[ωB97X-D3(BJ)] gas-phase reaction Hf(CH3O)(MeCp)2(CH3) + SiH3NHSiH3 → Hf(N(SiH3)2)(CH3O)(MeCp)(CH3) + MeCpH, second reactant: a molecular model of an imide bridge; surface modeled: silicon nitride; MeCpH: 1-methylcyclopentadiene: R_Hf–C (reacting bond in reactant 1) = 2.50 angstrom, Hf–C Mayer bond order in the first reactant (reacting bond) = 1.63, Hf partial charge in the first reactant (Hirshfeld scheme) = 0.56 e, H–N bond length (reacting bond, second reactant) = 1.01 angstrom, Mayer bond order of the reacting H-N bond in the second reactant = 0.91
[ωB97X-D3(BJ)] exchange reaction HfF4(g) + Al(C2H5)3(g) → Hf(C2H5)F3(g) + Al(C2H5)2F(g): new Hf–C bond length in the first product = 2.20 angstrom, Mayer bond order between the newly bonded Hf and C atoms in the first product = 1.00, charge on Hf in the first product from Hirshfeld population analysis = 0.95 e, d(Al–F) of the new bond in the second product = 1.67 angstrom, Mayer bond order of the new Al-F bond in the second product = 1.06, Hirshfeld charge of the aluminum atom in the second product = 0.63 e